Simulation summary

| Formula | Symmetry | Theory | Volume per atom [Å3/atom] |
|---|---|---|---|
| PtAgCu3 | R3m | MACE-MPA-0 (machine-learned potential) | 14.1 |